DFT results

At the r2SCAN+rVV10 level, C₁₆H₁₂Br₂CuN₈ in P1̄ shows an absolute value of the nuclear quadrupole coupling constant of bromine of 223 MHz and a max. NQR freq. (Br) of 112 MHz.
According to r²SCAN, La(OH)Se in P21/m has an absolute value of the nuclear quadrupole coupling constant of oxygen of 7.10 MHz, a max. NQR freq. (O) of 2.13 MHz, a main component Vzz of the EFG tensor at H of 4.13 ×10²¹ V/m², a η of the EFG at H of 0.01, an absolute value of the nuclear quadrupole coupling constant of hydrogen of 0.286 MHz and a max. NQR freq. (H) of 0.215 MHz.
At the r²SCAN level, Ir₆RuCo in P4/mmm shows an absolute value of the nuclear quadrupole coupling constant of ruthenium of 4.08 MHz and a max. NQR freq. (Ru) of 1.09 MHz.
According to r²SCAN, La10Ga3Sb3 in P-62m has an absolute value of the nuclear quadrupole coupling constant of antimony of 99.7 MHz and a max. NQR freq. (Sb) of 29.4 MHz.
According to r2SCAN+U, CrLi₂NaCl₆ in C2/c has an absolute value of the nuclear quadrupole coupling constant of lithium of 0.042 MHz, a max. NQR freq. (Li) of 0.024 MHz, a main component Vzz of the EFG tensor at Cr of -1.93 ×10²¹ V/m², a η of the EFG at Cr of 0.10, an absolute value of the nuclear quadrupole coupling constant of chromium of 6.98 MHz and a max. NQR freq. (Cr) of 3.50 MHz.
At the r²SCAN level, calcium borophosphate in P3₁21 shows an absolute value of the nuclear quadrupole coupling constant of boron of 0.891 MHz, a max. NQR freq. (B) of 0.514 MHz, a main component Vzz of the EFG tensor at P of 5.13 ×10²¹ V/m² and a η of the EFG at P of 0.91.
At the r2SCAN+U level, Na₂CoAsO₇C in P2₁/m shows an absolute value of the nuclear quadrupole coupling constant of cobalt of 17.8 MHz, a max. NQR freq. (Co) of 3.80 MHz, a main component Vzz of the EFG tensor at C of 2.80 ×10²¹ V/m², a η of the EFG at C of 0.45, a main component Vzz of the EFG tensor at As of -1.63 ×10²¹ V/m² and a η of the EFG at As of 0.89.
According to r²SCAN, YOsPO in P4/nmm has an absolute value of the nuclear quadrupole coupling constant of oxygen of 0.132 MHz and a max. NQR freq. (O) of 0.040 MHz.
At the r²SCAN level, Ni2AuIn in P4/mmm shows an absolute value of the nuclear quadrupole coupling constant of indium of 21.8 MHz and a max. NQR freq. (In) of 3.63 MHz.
According to r²SCAN, InMg₂Ge in P2₁/m has an absolute value of the nuclear quadrupole coupling constant of germanium of 14.5 MHz and a max. NQR freq. (Ge) of 2.24 MHz.
According to r²SCAN, In₄Pd₂LaNa in Amm2 has an absolute value of the nuclear quadrupole coupling constant of lanthanum of 37.2 MHz and a max. NQR freq. (La) of 7.85 MHz.
At the r²SCAN level, BiBa₂CsO₅ in Immm shows an absolute value of the nuclear quadrupole coupling constant of barium of 43.4 MHz, a max. NQR freq. (Ba) of 23.3 MHz, a main component Vzz of the EFG tensor at Bi of 33.5 ×10²¹ V/m², a η of the EFG at Bi of 0.48, an absolute value of the nuclear quadrupole coupling constant of bismuth of 342 MHz and a max. NQR freq. (Bi) of 55.9 MHz.